Computed values

SiCl3OCH(CH3)2 adsorbed on the Si-terminated C54 TiSi2(111) surface was studied in rev-vdW-DF2, where its internal C-C bond length of the adsorbate equals 1.52 Å, its r(C–O) within the adsorbate equals 1.46 Å, its r(O–Si) within the adsorbate equals 1.61 Å and its r_max(Si–Cl), adsorbate-internal bonds equals 2.06 Å.